First-principles data

| formula | space group | system | experiment | functional | result |
|---|---|---|---|---|---|
| dhcp Co | P6$_{3}$/mmc, no. 194 | - | Co (phase not stated): ordered moment 1.71 μB (for Co, spin moment, 3d plus 4s, neutron diffraction) | LDA | D(E) averaged from about 0.2 eV below to about 0.2 eV above E$_{F}$ 0.940 states/eV per atom; mean carrier speed at the Fermi energy 3.120 10⁵ m/s; spin polarization near the Fermi level -61.14 %; largest single-site spin moment (m$_{max}$) 1.605 μ_B |
| tetragonal strontium zinc gallium silicide (Sr$_{2}$Zn$_{3}$Ga$_{4}$Si) | P-4m2, no. 115 | - | - | mBEEF | D(E) averaged from about 0.2 eV below to about 0.2 eV above E$_{F}$ 0.273 states/eV per atom |
| orthorhombic VPd$_{2}$ intermetallic | Immm, no. 71 | -2% equibiaxial strain in (010) | - | r2SCAN+SOC | D(E) averaged from about 0.2 eV below to about 0.2 eV above E$_{F}$ 0.765 states/eV per atom; mean carrier speed at the Fermi energy 4.424 10⁵ m/s |
| orthorhombic Ta$_{3}$Ru$_{4}$Cu intermetallic | Pmmm, no. 47 | +1% axial strain in the [001] direction | - | PBEsol | D(E) averaged from about 0.2 eV below to about 0.2 eV above E$_{F}$ 0.359 states/eV per atom; strain energy 0.964 meV/atom; axial stress under uniaxial loading (tensile positive) 2.257 GPa |
| Mo3PtB4 | Pmmm | - | - | AM05 | D(E) averaged from about 0.2 eV below to about 0.2 eV above E$_{F}$ 0.483 states/eV per atom |
| cubic BaCoZn$_{3}$ intermetallic | Pm-3m, no. 221 | - | - | WC | D(E) averaged from about 0.2 eV below to about 0.2 eV above E$_{F}$ 0.504 states/eV per atom |
| cubic Laves phase UIr$_{2}$ | - | - | - | PBEsol+D3(BJ) | D(E) averaged from about 0.2 eV below to about 0.2 eV above E$_{F}$ 1.559 states/eV per atom; spin polarization near the Fermi level 35.72 %; shear modulus (VRH average) 115.5 GPa; polycrystalline Young's modulus (Hill) 304.5 GPa; c$_{11}$ 401.1 GPa; c$_{12}$ 218.2 GPa |
| orthorhombic titanium niobium antimonide (Ti$_{2}$NbSb) | Ama2, no. 40 | -2.25% equibiaxial strain in (001) | - | OFR2 | D(E) averaged from about 0.2 eV below to about 0.2 eV above E$_{F}$ 1.227 states/eV per atom |